compound	space group	case	theory	remark	CQ(¹¹B) [MHz]
BN	F-43m	C on B's site next to a vacancy of B, charge +1, spin 3/2, about Cs symmetry, nucleus: B with 4 N at 1.52 to 1.59 Å, 4.08 Å from the atom with the most spin, mean of 2 alike	r2SCAN on HSE06 geometries	the sign means little, as η is near 1	-0.56